According to BEEF-vdW, CuSn2Sb in R3m, no. 160 (at the lattice parameters of AuSn2Sb) has an electronic density of states near the Fermi level (within about 0.2 eV) of 0.558 states/eV per atom and a ⟨vF⟩ of 6.442 10⁵ m/s. At the MS-B86bl level, ZrIrZnIn in F-43m, no. 216 (uniaxial [110] strain of +2%) shows an electronic density of states near the Fermi level (within about 0.2 eV) of 0.199 states/eV per atom, a ⟨vF⟩ of 2.548 10⁵ m/s, an E(ε) − E(0) of 0.676 meV/atom and a longitudinal stress in uniaxial tension (+) or compression (−) of 1.234 GPa. At the r2SCAN+SOC level, V2Au in C2/m, no. 12 (-2.4% [001] uniaxial strain, lateral dimensions fixed) shows an electronic density of states near the Fermi level (within about 0.2 eV) of 0.937 states/eV per atom, an E(ε) − E(0) of 6.555 meV/atom and a longitudinal stress in uniaxial tension (+) or compression (−) of -6.187 GPa. At the AM05 level, Sc6Ga2N in Fm-3m (-0.5% biaxial strain in the (001) plane) shows an electronic density of states near the Fermi level (within about 0.2 eV) of 0.862 states/eV per atom. At the WC level, NiPt2Zn in P4/mmm, no. 123 (at the lattice parameters of NiCu2Zn) shows an electronic density of states near the Fermi level (within about 0.2 eV) of 0.916 states/eV per atom and a maximum site-projected spin moment of 0.000 μ_B. According to r2SCAN, ordered LaAl0.5Ga0.5 in Amm2, no. 38 (at the lattice parameters of La2AlSi) has an electronic density of states near the Fermi level (within about 0.2 eV) of 0.766 states/eV per atom and a ⟨vF⟩ of 2.409 10⁵ m/s. According to r2SCAN, Au2ZnSnSeTe3 in Cm, no. 8 has an electronic density of states near the Fermi level (within about 0.2 eV) of 0.110 states/eV per atom. At the PBEsol level, Y4OS3 in Cmmm, no. 65 (remark: doubtful: the average over energy may be far from the value at the Fermi level itself, and can even change the other way) shows an electronic density of states near the Fermi level (within about 0.2 eV) of 0.372 states/eV per atom. At the r2SCAN level, Ti2MoSi6 in C222, no. 21 shows an electronic density of states near the Fermi level (within about 0.2 eV) of 0.268 states/eV per atom, an arithmetic mean of the Voigt and Reuss shear moduli of 146.4 GPa, a VRH Young's modulus of 342.2 GPa, a Poisson's ratio (Hill) of 0.169, a polycrystalline longitudinal sound velocity of 8.710 km s⁻¹ and a speed of sound (shear waves, polycrystal) of 5.499 km s⁻¹. At the OFR2 level, fluorite-type PtAl2 (uniaxial [001] strain of -2.4%) shows an electronic density of states near the Fermi level (within about 0.2 eV) of 0.394 states/eV per atom, a ⟨vF⟩ of 9.825 10⁵ m/s, an E(ε) − E(0) of 3.051 meV/atom and a longitudinal stress in uniaxial tension (+) or compression (−) of -2.454 GPa. At the HSE06 level, CoNi3Mn2 in P3m1 shows an electronic density of states near the Fermi level (within about 0.2 eV) of 0.422 states/eV per atom, a spin polarization near EF of -46.74 % and a maximum site-projected spin moment of 4.197 μ_B. At the r2SCAN level, LaCuGa2Al in I-4m2, no. 119 shows an electronic density of states near the Fermi level (within about 0.2 eV) of 0.257 states/eV per atom, a ħω_p (directional average) of 4.290 eV, an ab-plane unscreened plasma frequency of 4.617 eV, an ωp ∥ c of 3.546 eV, an orientation-averaged ρλ product of 19.99 10⁻¹⁶ Ω m² and an ab-plane ρ × λ of 18.52 10⁻¹⁶ Ω m².